Simulation summary

Q: What does SOGGA11 give for Pb2Zn4SSe5 (space group P3m1, #156)?
A: The hole effective mass (harmonic mean over directions) is 1.804 m_0.

Q: What does SevenNet-0+D3(BJ) (machine-learned potential) give for C10H7I2NO3S (space group P-1, #2) (remark: doubtful: it relaxed to a cell whose proportions differ from the given one's by over 8%)?
A: The VRH shear modulus G is 4.79 GPa, the polycrystalline Young's modulus (Hill) is 12.85 GPa and the Poisson's ratio (Hill) is 0.341.

Q: What does r²SCAN give for Au2GeSe3 (space group P31m, #157) (remark: doubtful: it includes the strain energy of another functional's geometry)?
A: The E_form is 0.03 eV atom⁻¹.

Q: What does GGA-PBEsol give for KYIn2I6 (space group R3, #146)?
A: The volume per atom is 44.0 Å^3/atom.

Q: What does N12 give for Mg2PN3 (space group Cmc2_1, #36) (+0.75% uniaxial strain along [001])?
A: The median of the optical transition energies is 9.178 eV, the E_strained − E_unstrained is 0.263 meV/atom and the tension-positive uniaxial stress is 1.228 GPa.

Task: estimate the HSE06 result for MoCu (space group Pnma, #62).
Answer: theoretical VBM–CBM gap 0.00 eV

Task: estimate the M08-SO result for Ba2HgAs2 (space group Cmc2_1, #36) (-1.6% biaxial strain in the (001) plane).
Answer: theoretical direct band gap 1.772 eV

Q: What does r²SCAN give for MnInGe (space group I4mm)?
A: The E_form is 0.15 eV atom⁻¹.

Q: What does r2SCAN+D3(BJ) give for AgLuS2 (space group R-3m, #166)?
A: The theoretical direct band gap is 2.768 eV.

Task: estimate the r²SCAN result for TaV2MoO6 (space group R3, #146) (-0.8% biaxial strain in the (0001) plane) (remark: doubtful).
Answer: a 4.941 Å, length of lattice vector c 15.11 Å, density ρ 7.405 g/cc, avg. NN distance rNN 2.015 Å, minimum first-shell coordination distance d_min of Ta 2.034 Å and longest center-to-vertex distance in the Ta coordination polyhedron 2.109 Å

Q: What does r²SCAN give for Ti4Mo3 (space group Cm, #8) (-2% biaxial strain in the (010) plane)?
A: The volume per atom is 15.8 Å^3/atom.

Task: estimate the HSE06 result for AgCu2BiSe4 (space group I-42m).
Answer: volume per atom 25.1 Å^3/atom

Q: What does GGA-PBEsol give for GeC (space group R3m) (on the lattice of SiC)?
A: The hole effective mass (harmonic mean over directions) is 0.448 m_0.

Task: estimate the GGA-PBEsol result for Ta2Mn3Al (space group Cmmm, #65) (+2.4% biaxial strain in the (001) plane, other dimensions held).
Answer: avg. NN distance rNN 2.606 Å, minimum first-shell coordination distance d_min of Al 2.627 Å and longest center-to-vertex distance in the Al coordination polyhedron 3.031 Å

Task: estimate the mBEEF result for Ti5Ru3 (space group Im-3m, #229).
Answer: magnetic moment 0.38 Bohr magnetons per atom

Q: What does OFR2 give for platinum(II) oxide (PtO) (space group Fm-3m, #225)?
A: The theoretical VBM–CBM gap is 0.00 eV.
Experimentally, PtO (phase not stated) has a band gap of 1.3 eV (anodic passive film on the metal).

Q: What does LDA give for SnPtS4 (space group P3m1, #156) (-2% biaxial strain in the (0001) plane)?
A: The hole effective mass (harmonic mean over directions) is 1.321 m_0.

Q: What does HSE06 give for MgLaCu2 (space group Fm-3m, #225) (remark: doubtful: it includes the strain energy of another functional's geometry)?
A: The E_form is -0.16 eV atom⁻¹.

Q: What does GGA-PBEsol give for PtPd5 (space group P-62m, #189)?
A: The density ρ is 13.73 g/cc, the avg. NN distance rNN is 2.712 Å, the a is 4.712 Å, the length of lattice vector c is 4.574 Å and the mean distance d_avg of the 12 nearest atoms from the Pd site is 2.748 Å.

Q: What does LDA give for RhPd7 (space group Fm-3m, #225)?
A: The D(E) averaged from about 0.2 eV below to about 0.2 eV above EF is 1.869 states/eV per atom.

Task: estimate the GGA-PBEsol result for Na2SnF6 (space group P-31m) (remark: without LO-TO splitting).
Answer: ω_max(Γ) 551 cm-1

Task: estimate the GGA-PBEsol result for CsS3Br (space group R3m, #160) (remark: doubtful).
Answer: hole effective mass (harmonic mean over directions) 2.370 m_0

Q: What does r2SCAN+rVV10+SOC give for C16H11IO (space group P1, #1)?
A: The hole effective mass (harmonic mean over directions) is 2.231 m_0.

Q: What does BEEF-vdW give for MnFe6Pt (space group Pmm2, #25) (on the lattice of MnFe6Ni)?
A: The magnetic moment is 2.23 Bohr magnetons per atom.